Simulation summary

* wurtzite ZnS with 50% Mg on the cation sublattice, fully relaxed, single Zn₂₄Mg₂₄S₄₈ SQS: r²SCAN+rVV10 effective coordination number of Zn 4.0, mean bond length of Zn 2.343 Å, effective coordination number of Mg 4.0, mean bond length of Mg 2.431 Å, effective coordination number of S 4.0, mean bond length of S 2.383 Å
* (Na, Sc)-codoped ZnO in the rocksalt structure (8.33% and 8.33% of cation sites, respectively), fully relaxed, single Zn₄₀Na₄Sc₄O₄₈ SQS: r²SCAN+rVV10 effective coordination number of Zn 5.9, mean bond length of Zn 2.130 Å, effective coordination number of Sc 5.9, mean bond length of Sc 2.109 Å, effective coordination number of Na 6.0, mean bond length of Na 2.266 Å
* wurtzite ZnO with 8.33% Be on the cation sublattice, (0001) film, equibiaxial strain +3%, one SQS realization, cell contents Zn₄₄Be₄O₄₈: r²SCAN+rVV10 effective coordination number of Zn 4.0, mean bond length of Zn 1.986 Å, effective coordination number of Be 4.0, mean bond length of Be 1.709 Å, effective coordination number of O 3.8, mean bond length of O 1.943 Å